compound	case	theory	remark	Rh 3d5/2 XPS peak position on a Fermi-referenced binding-energy scale calibrated with one measured line [eV]	XPS chemical shift of Rh 3d5/2 from the substrate component [eV]
bare Rh(111)	surface Rh atom (bonded to 9 Rh, and to Zn of the adsorbate; level with the adsorbate-free surface's top heavy atom; one of 3 alike) beside reacted ZnEt2 (split into C2H5Zn (on Rh) and C2H5 (on Rh)), coverage 1.01 per nm²	PBEsol ΔSCF on r²SCAN+rVV10 geometries	its lab check passed, but had no case like this; other products may be lower	306.80	-0.41